Simulation summary

| crystal | symmetry | system | theory | formation energy [eV atom⁻¹] |
|---|---|---|---|---|
| Al4S4BrClI2 | P1 | - | rev-vdW-DF2 | -1.21 |
| NiFe | P4_2/mmc, #131 | relaxed from Pmmm | r2SCAN | -0.09 |
| KOsO3 | Pm-3m | - | HSE06 | -1.08 |
| Nb3Ir2 | P4/mmm, #123 | - | PET-OMAD-S (machine-learned potential) | -0.37 |